According to PBE, a (11-20)-oriented CoRhAl4 surface (R-3m, #166) (4.1 Å film) has a surface energy of 1.45 J/m².
At the PET-OMat-S (machine-learned potential) level, the (100) surface of In3P2As (I-4m2) (4.3 Å film) shows a surface energy of 0.43 J/m².
According to vdW-DF-C09, a (101)-oriented BaMn2P2 surface (I4/mmm, #139) (7.2 Å film) (remark: doubtful: it includes the strain energy of another functional's geometry) has a surface energy of 1.65 J/m².
According to MACE-MPA-0 (machine-learned potential), the (11-20) surface of MoSiC2 (P3m1) (6.2 Å film) has a surface energy of 2.07 J/m².
According to PBE, a (100)-oriented PtNi5 surface (Cmmm, #65) (3.6 Å film) has a surface energy of 2.09 J/m².
According to PBE, the (100) surface of NbW3C4 (Imm2) (5.9 Å film) has a surface energy of 3.30 J/m².
According to PBEsol, a (11-20)-oriented KTiSe2 surface (R3m, #160) (7.5 Å film) has a surface energy of 0.30 J/m².
At the rigid-ion Morse (force field) level, a (0001)-oriented α-quartz GeO2 surface (9.5 Å film) shows a surface energy of 1.22 J/m².
According to PET-OMat-S (machine-learned potential), a (10-10)-oriented hexagonal RhB surface (5.8 Å film) has a surface energy of 2.19 J/m².
At the LDA level, the (010) surface of orthorhombic ZnSiN2 (Pna21) (9.4 Å film) (remark: doubtful: it includes the strain energy of another functional's geometry) shows a surface energy of 2.57 J/m².
At the PET-MAD-S 1.6 (machine-learned potential) level, the (10-10) surface of Pd2Si (P-62m) (22.4 Å film) shows a surface energy of 1.63 J/m².
According to PBE, the (010) surface of In2AlPAs2 (Cm) (4.2 Å film) has a surface energy of 0.46 J/m².
At the LDA level, the (110) surface of MnAu4 (I4/m) (9.1 Å film) (remark: doubtful: it includes the strain energy of another functional's geometry) shows a surface energy of 2.03 J/m².
According to PET-OMat-S (machine-learned potential), the (100) surface of SrCu2Sb2 (P4/nmm) (9.2 Å film) has a surface energy of 0.52 J/m².
At the PET-OMat-S (machine-learned potential) level, a (11-20)-oriented CoAg surface (P-6m2, #187) (9.3 Å film) shows a surface energy of 0.81 J/m².
At the PBE level, a (100)-oriented BiAlO3 surface (C2/m, #12) (11.8 Å film) shows a surface energy of 0.24 J/m².
According to PET-OMAD-S (machine-learned potential), the (100) surface of HfZrN (Pmn21) (8.2 Å film) has a surface energy of 2.25 J/m².
According to MACE-MPA-0 (machine-learned potential), a (10-10)-oriented Mg2ZnO3 surface (P-3m1, #164) (10.4 Å film) has a surface energy of 2.27 J/m².
According to r2SCAN, a (110)-oriented half-Heusler ScPdSb surface (6.7 Å film) has a surface energy of 1.34 J/m².
At the RPBE level, the (010) surface of Sr2Si (Pnma) (10.2 Å film) (remark: doubtful: it includes the strain energy of another functional's geometry) shows a surface energy of 0.64 J/m².
At the PET-OMat-S (machine-learned potential) level, a (001)-oriented B20 CrSi surface (9.2 Å film) shows a surface energy of 2.16 J/m².
At the PET-OMat-S (machine-learned potential) level, a (100)-oriented MoGe2 surface (Pnma, #62) (12.6 Å film) shows a surface energy of 1.43 J/m².
According to r2SCAN, a (001)-oriented sodalite-type MgO surface (6.6 Å film) (remark: doubtful: it includes the strain energy of another functional's geometry) has a surface energy of 2.41 J/m². Experiment gives MgO (Fm-3m) a surface energy of 1.2 J/m² ((001) face, extrapolated to 0 K, cleavage or contact angle).
According to PBEsol, a (001)-oriented TaNb2CN2 surface (Immm, #71) (14.0 Å film) has a surface energy of 2.00 J/m².
At the LDA level, a (11-20)-oriented PbSnSSe surface (R3m, #160) (4.3 Å film) (remark: doubtful: it includes the strain energy of another functional's geometry) shows a surface energy of 0.31 J/m².
At the MACE-MPA-0 (machine-learned potential) level, a (110)-oriented Fe2CoNi2 surface (I4/mmm, #139) (7.0 Å film) shows a surface energy of 2.46 J/m².
At the SevenNet-0 (machine-learned potential) level, a (100)-oriented Li2AgF6 surface (P42/mnm, #136) (9.5 Å film) shows a surface energy of 0.26 J/m².
According to SevenNet-0 (machine-learned potential), a (001)-oriented Hf3C2N surface (Immm, #71) (4.8 Å film) has a surface energy of 3.49 J/m².
According to PBE, a (11-20)-oriented ordered Al2P0.5Sb0.5Bi surface (P3m1, #156) (8.7 Å film) has a surface energy of 0.31 J/m².
According to r2SCAN, the (100) surface of IrCoGeSi (P21) (9.3 Å film) (remark: doubtful: it includes the strain energy of another functional's geometry) has a surface energy of 1.68 J/m².
At the PET-OMat-S (machine-learned potential) level, a (100)-oriented NbPSe surface (Immm, #71) (5.1 Å film) shows a surface energy of 1.03 J/m².
According to PET-MAD-S 1.6 (machine-learned potential), a (100)-oriented ordered Ta0.5Nb0.5C surface (C2/m, #12) (15.7 Å film) has a surface energy of 1.48 J/m².